- Sr8Sb4OH2 (space group I4/mmm): PBEsol density 4.756 g/cm³, mean distance to the nearest neighbour 2.742 Å, lattice constant a 4.878 Å, lattice constant c 35.39 Å, mean distance from the Sr site to its first shell of neighbours 2.558 Å
- Mg2Zn4S3Te3 (space group P3m1): PBEsol theoretical band gap 0.6 eV
- barium titanium tin oxide Ba₂TiSnO₆ (space group Amm2), +2.4% uniaxial strain along [001]: GLLB-SC electron effective mass 0.49 m_e
- iron nickel boride FeNiB (space group Ima2), +2.4% biaxial strain in the (001) plane: PBEsol magnetic moment 0.7 μB/atom